Simulation summary

## clean TiN(100), reaction Ru(tmm)(CO)3 → Ru(tmm)(CO)2* + CO* (Ru(tmm)(CO)3 = tricarbonyl(trimethylenemethane)ruthenium) at a full inhibitor layer of 1,3-dimethylimidazol-2-ylidene (bound by IMe → C5H7N2* + ½ H2; 3.4 per nm²), 1.78 nm² supercell, gas pressure 10 Pa
transition-state theory on optB88-vdW//r²SCAN+rVV10 results
remark: not checked against measurements; a product has no bond to the surface, and might desorb; an unconfirmed saddle; its electronic state is in doubt; with estimated vibrations
log10 of the rate constant of the reverse reaction in s⁻¹ at 250 °C: 5.3

## amorphous SiO2 with 4.1 OH per nm², tricarbonyl(trimethylenemethane)ruthenium adsorbed on a full inhibitor layer of phenol (bound by phenol + OH* → C6H5O* + H2O; 4.1 per nm²), less one molecule per cell,, 1.45 nm² cell
transition-state theory on rev-vdW-DF2//r²SCAN+rVV10 results
remark: not checked against measurements; one patch of a glass that a learned potential made; the slab has a lower form; with estimated vibrations
common logarithm of k_des in s⁻¹ for the molecularly adsorbed species leaving intact at 150 °C: 12.4